DFT results

## amorphous SiO2 with 4.1 OH per nm², reaction O-H* + MoO2Cl2 → O-MoO2Cl* + HCl at a full inhibitor layer of CF3COOH (bound by CF3COOH + OH* → C2O2F3* + H2O; 3.4 per nm²), less one molecule per cell,, 1.45 nm² cell, gas at 10 Pa
transition-state theory on r²SCAN+rVV10 results
remark: not checked against measurements; one patch of a glass that a learned potential made; the slab has a lower form; with estimated vibrations
activation energy of the reaction from the adsorbed state, from the local Arrhenius slope at 400 °C: 0.86 eV
log10(A / s⁻¹) for the reaction from the adsorbed state at 400 °C: 11.5
log10 of the forward rate constant from the adsorbed state (s⁻¹) at 400 °C: 5.1
base-10 logarithm of the reverse rate coefficient in s⁻¹ at 400 °C: 8.9
decadic logarithm of the reaction probability per incident molecule at 400 °C: -7.0